Simulation summary

We ran HSE06@PBE on lithium nitrate in R-3c, rhombohedral and found that its calculated band gap is 5.2 eV.
When Ti5Mg2 in C2/m, monoclinic is calculated with MS0, the density of states within about 0.2 eV of the Fermi level is 1.247 states/eV per atom.
When Al2B2P3As in P3m1, trigonal is calculated with PET-OMAD-S (machine-learned potential), the volume is 16 Å³ per atom.
We ran HSE06 hybrid DFT on NiZrO3 in R-3 and found that its volume is 11 Å³ per atom.
When As2S2Se in R-3m, rhombohedral (+0.75% isotropic strain within the (0001) plane) is calculated with HSE06+D3, the volume is 21 Å³ per atom.
We ran DFT-LDA on Cs2KRbS6 in Cm, monoclinic and found that its calculated smallest direct gap is 1.332 eV.
We ran r2SCAN meta-GGA on V3IrN in Pm-3m, cubic (remark: without LO-TO splitting) and found that its highest zone-center phonon is 721 cm⁻¹.
When Mn3Co4Al in Fmmm, orthorhombic is calculated with r2SCAN meta-GGA, the density of states within about 0.4 eV of the Fermi level is 0.728 states/eV per atom, the spin polarisation near the Fermi level is 49.80 % and the largest spin moment on one atom is 3.085 μB.
In the lab, ZnS (phase not stated) shows a band gap of 3.6 eV (300 K). When zinc(II) sulfide in P6_3mc, hexagonal is calculated with vdW-DF-cx, the calculated band gap is 2.4 eV.
When LaCe2SnO in P4/mmm, tetragonal is calculated with r2SCAN meta-GGA (remark: doubtful), the bulk modulus is 69 GPa.
We ran r2SCAN meta-GGA on V3B4 in Immm, orthorhombic (uniaxially strained by +3% along [001]) and found that its longest distance from B to its first shell of neighbours is 1.769 Å and its mean transverse strain is -0.488 %.
We ran WC on B2 calcia and found that its hole mass (harmonic mean over directions) is 0.717 m_e.
We ran DFT (PBEsol) on TiCo2Si6 in P-3m1 and found that its volume is 14 Å³ per atom.
We ran PET-OMat-S (machine-learned potential) on B2Al5As4Bi3 in R3m, rhombohedral (remark: without LO-TO splitting) and found that its highest zone-center phonon is 482 cm⁻¹.
When Rh5CoAl6 in Cmmm, orthorhombic is calculated with DFT (PBEsol), the formation energy is -1.0 eV per atom.
We ran DFT-LDA on Nb2Re2S7Te in Pm and found that its electron effective mass is 0.60 electron masses.
When Fe7Pb in I4/mmm is calculated with HSE03, the calculated band gap is 0.0 eV.
When W7O6F30 in R-3, rhombohedral is calculated with HSE06 hybrid DFT, the calculated band gap is 4.6 eV.
We ran HSE06 hybrid DFT on YAP (yttrium monoaluminate) (+3% isotropic strain within the (100) plane) and found that its calculated smallest direct gap is 7.039 eV.
When ZnAsP in P3m1 is calculated with MACE-MPA-0 (machine-learned potential), the volume is 18 Å³ per atom.
We ran r2SCAN meta-GGA on NiAs-type NbS in P63/mmc (-2.25% uniaxial strain along [11-20], other dimensions held) and found that its density of states within about 0.2 eV of the Fermi level is 0.641 states/eV per atom, its mean Fermi velocity is 5.441 10⁵ m/s, its energy relative to the unstrained cell is 6.333 meV/atom and its uniaxial stress, positive in tension is -5.981 GPa.
When CsAsH4 in C2, monoclinic is calculated with DFT (PBEsol) (remark: without LO-TO splitting), the highest zone-center phonon is 2054 cm⁻¹.
When Rb2CdGeSe4 in I-4, tetragonal is calculated with PBEsol+D3, the electron effective mass is 0.27 electron masses.
We ran DFT (PBEsol) on Cd2ZnGe2O7 in P-42_1m, tetragonal and found that its volume is 14 Å³ per atom.